Computed values

r²SCAN gives melt-quenched amorphous Zn0.45In0.21Sn0.18W0.16O1.605 (remark: a learned potential made the glass) a static dielectric constant ε0 of 16.5.